Calculations on O substituting for N (site 2 of 4) in HfZr6N7 in I4/mmm (14.3% O) with HSE06 hybrid DFT yield a density of states within about 0.4 eV of the Fermi level of 0.294 states/eV per atom. Calculations on a neutral iridium vacancy defect (Vac_Ir) (8-fold site) in tetragonal intermetallic Ir₃RhIn₄ in I4/mmm (32-site supercell) with HSE06 hybrid DFT yield a density of states within about 0.4 eV of the Fermi level of 0.354 states/eV per atom. Calculations on Ca3Ir4Ge4 in I-43m with r2SCAN meta-GGA yield a density of states within about 0.4 eV of the Fermi level of 0.404 states/eV per atom. Calculations on monoclinic FeMnPtPd₂Ni₃ in Pm with rMS-RPBEl yield a density of states within about 0.4 eV of the Fermi level of 0.762 states/eV per atom, a spin polarisation near the Fermi level of -51.43 % and a largest spin moment on one atom of 3.779 μB. With BLYP, we obtain for a neutral Hf interstitial in Hf3Zr3NbN8 in R-3m (30-atom cell) a density of states within about 0.4 eV of the Fermi level of 0.293 states/eV per atom. With v2-sregTM, we obtain for orthorhombic tantalum niobium molybdenum silicide (TaNb₂Mo₂Si₁₀) in Fmmm a density of states within about 0.4 eV of the Fermi level of 0.284 states/eV per atom. With HISS, we obtain for Ta substituting for Ti (next to 6 Ge) in Ti3SiGe2 in P63/mmc (1 in 18) a density of states within about 0.4 eV of the Fermi level of 0.237 states/eV per atom. Calculations on a neutral yttrium vacancy defect (Vac_Y) in tetragonal yttrium iron boride (YFeB) in P4/nmm (24-site supercell) with DFT (PBEsol) yield a density of states within about 0.4 eV of the Fermi level of 0.962 states/eV per atom, a spin polarisation near the Fermi level of -20.89 %, a net spin moment of the cell of 4.727 μB and a largest spin moment on one atom of 0.754 μB. With HSE06 hybrid DFT, we obtain for zirconium-site zinc (Zn_Zr) in cubic ZrC (substituted fraction x = 1/16) a density of states within about 0.4 eV of the Fermi level of 0.200 states/eV per atom. With r2SCAN meta-GGA, we obtain for Ag substituting for Pd (site 3 of 4) in Pd9NiIn2 in P4/mmm (1 in 18) a density of states within about 0.4 eV of the Fermi level of 0.787 states/eV per atom. With HSE12s, we obtain for orthorhombic intermetallic TaVAl in Imma a density of states within about 0.4 eV of the Fermi level of 0.586 states/eV per atom. With r2SCAN meta-GGA, we obtain for Co substituting for Cu in Cu2NiAsS4 in I-42m (1 in 8) a density of states within about 0.4 eV of the Fermi level of 0.548 states/eV per atom. Calculations on a neutral titanium-on-ruthenium antisite (Ti_Ru) (site 1 of 3) in tetragonal titanium ruthenium silicide (Ti₄Ru₅Si) in P4/mmm (40-site supercell) with DFT (PBEsol) yield a density of states within about 0.4 eV of the Fermi level of 0.393 states/eV per atom. Calculations on P substituting for S in Y6CuSe3S2 in C2/m (1 in 8) with HSE06 hybrid DFT yield a density of states within about 0.4 eV of the Fermi level of 0.328 states/eV per atom. With HISS, we obtain for Sn2GeSi9 in P3m1 a density of states within about 0.4 eV of the Fermi level of 0.041 states/eV per atom. Calculations on orthorhombic ordered Hf₂Sb₀.₂₅As₀.₇₅ in Amm2 with DFT (PBEsol) yield a density of states within about 0.4 eV of the Fermi level of 0.564 states/eV per atom and an energy of mixing from Hf2As and Hf2Sb in the I4/mmm structure of 21.93 meV/atom. With optB88-vdW, we obtain for tetragonal intermetallic Ti₈AgPdZn₂ in I4/mmm a density of states within about 0.4 eV of the Fermi level of 0.818 states/eV per atom. Calculations on tetragonal scandium aluminum silicide (ScAl₂Si) in I4̄m2 with HSE06 hybrid DFT yield a density of states within about 0.4 eV of the Fermi level of 0.301 states/eV per atom. With HSE06 hybrid DFT, we obtain for copper-site vanadium in infinite-layer CaCuO₂ (substituted fraction x = 1/8) a density of states within about 0.4 eV of the Fermi level of 0.081 states/eV per atom, a net spin moment of the cell of 0.004 μB and a largest spin moment on one atom of 0.643 μB. With r2SCAN meta-GGA, we obtain for hafnium-site molybdenum (Mo_Hf) (12-fold site) in tetragonal hafnium telluride (Hf₅Te₄) in I4/m (substituted fraction x = 1/15) a density of states within about 0.4 eV of the Fermi level of 0.476 states/eV per atom. Calculations on iridium-site rhodium (Rh_Ir) (next to 10 Ir and 2 Ti) in cubic intermetallic TiIr₇ in Fm3̄m (substituted fraction x = 1/28) with HSE06 hybrid DFT yield a density of states within about 0.4 eV of the Fermi level of 0.527 states/eV per atom. With DFT (PBEsol), we obtain for tetragonal intermetallic Ba₃LaAu₄ in P4/mmm a density of states within about 0.4 eV of the Fermi level of 0.732 states/eV per atom. Calculations on orthorhombic zirconium scandium silicide (Zr₅Sc₃Si) in Fmm2 with DFT (PBEsol) yield a density of states within about 0.4 eV of the Fermi level of 1.239 states/eV per atom and an energy of mixing from Sc8Si and Zr8Si in the I4/mmm structure of 3.345 meV/atom. Calculations on Pd substituting for Cu (site 2 of 2) in BaSr3Cu2 in C2/m (1 in 12) with r2SCAN meta-GGA yield a density of states within about 0.4 eV of the Fermi level of 0.840 states/eV per atom.